Computed values

[DFT (r2SCAN)] Mg6Pd5HfBr36 [P321, trigonal]: mean atomic volume = 29.8 Å³/atom
[r2SCAN+rVV10] Sr3BSbN2 (111) [Pnma, orthorhombic] (remark: may be polar): γ_surf = 0.77 J/m²
[r2SCAN+rVV10] GeP2S6 [R3, rhombohedral]: net spin moment = 0.00 μB/atom
[DFT (r2SCAN)] Lu5Pd2Au [P4/ncc]: formation energy = -0.72 eV atom⁻¹
[DFT (r2SCAN)] TaCu3Po3Se [Cm]: net spin moment = 0.00 μB/atom
[DFT-PBEsol] Ta3CrC4 [Pm-3m, cubic]: bulk elastic modulus = 323 GPa
[DFT (r2SCAN)] BeCN2 [Pna21]: formation energy = -0.47 eV atom⁻¹
[DFT (LDA)] Nb5MoC6 [Cmcm, orthorhombic]: shear modulus μ = 211 GPa, Young modulus = 525 GPa
[DFT (r2SCAN)] SrNi4B [P6/mmm, hexagonal]: formation energy = -0.17 eV atom⁻¹
[DFT (r2SCAN)] anatase HfO2: calculated band-gap energy = 5.03 eV; vs lab value: HfO2 (phase not stated): band gap = 5.8 eV (approximate value)
[DFT (r2SCAN)] RuO2 [I4/m]: bulk elastic modulus = 125 GPa; vs lab value: RuO2 (rutile, P42/mnm): bulk modulus = 270 GPa (isothermal)
[DFT (r2SCAN)] Co3Ni2 [P4132, cubic]: bulk elastic modulus = 208 GPa
[DFT (r2SCAN)] LuSc2Ge3 (010) [Cmcm, orthorhombic]: work function Φ = 2.73 eV
[DFT (r2SCAN)] KCdVO4 [Cmcm]: shear modulus μ = 30 GPa, Young modulus = 79 GPa
[hybrid DFT (HSE06)] NaGeON [Pna21, orthorhombic]: net spin moment = 0.00 μB/atom
[DFT (r2SCAN)] Th2Ir2Pt4Ga [P-1]: net spin moment = 0.00 μB/atom
[DFT (r2SCAN)] CsSc2ThTe2 [P4mm]: net spin moment = 0.00 μB/atom
[DFT (r2SCAN)] Sr3SiO5 [P63mc, hexagonal]: bulk elastic modulus = 90 GPa
[DFT-PBEsol] Ti2Ir3Ga (11-2) [C2/m, monoclinic]: γ_surf = 2.01 J/m²
[DFT (r2SCAN)] ordered Cd0.2Zn0.8Se [I-4, tetragonal]: net spin moment = 0.00 μB/atom
[r2SCAN+rVV10] Mg2CdTe3 [P42/mnm, tetragonal]: mean atomic volume = 35.3 Å³/atom
[DFT (r2SCAN)] Ag3Ge5P6 (411) [I-43m, cubic] (remark: perhaps lowered by a distortion): γ_surf = 0.92 J/m²
[DFT (r2SCAN)] Cs2Na2SnSi11As10P2 [Pm]: calculated density = 3.31 g/cm³, energy above the lowest-energy combination of other phases = 22 meV atom⁻¹, cohesion energy = 3.64 eV atom⁻¹
[DFT (r2SCAN)] Al2O3 [P-31m]: net spin moment = 0.00 μB/atom